According to r2SCAN, the He$_\text{i}$ defect in LuIr$_2$Ge$_2$ [P4/nmm, no. 129] has a net cell magnetic moment change ΔM for one added He atom of 0.00 Bohr magnetons. At the r2SCAN level, the He$_\text{i}$ defect in KLaO$_2$ [P6$_3$/mmc, no. 194] shows a net cell magnetic moment change ΔM for one added He atom of 0.00 Bohr magnetons. According to r2SCAN, the He$_\text{i}$ defect in HfTa$_2$P [Cmcm, no. 63] has a net cell magnetic moment change ΔM for one added He atom of 0.00 Bohr magnetons. According to r2SCAN, the He$_\text{i}$ defect in ScCu$_4$As$_2$ [P4$_2$/mnm, no. 136] has a net cell magnetic moment change ΔM for one added He atom of 0.00 Bohr magnetons. According to r2SCAN, the He$_\text{i}$ defect in LaIr$_2$Ge$_2$ [P4/nmm, no. 129] has a net cell magnetic moment change ΔM for one added He atom of 0.00 Bohr magnetons. At the r2SCAN level, the He$_\text{i}$ defect in Sc$_5$Pd$_4$Pt$_5$ZnSn$_4$ [I$\bar{4}$, no. 82] shows a net cell magnetic moment change ΔM for one added He atom of 0.00 Bohr magnetons. According to r2SCAN, interstitial He in Pd8Al11 [P3m1] has a net cell magnetic moment change ΔM for one added He atom of 0.00 Bohr magnetons. At the PBEsol level, interstitial He in BaNi2Pt6HgSi8 [P1] shows a net cell magnetic moment change ΔM for one added He atom of 0.00 Bohr magnetons.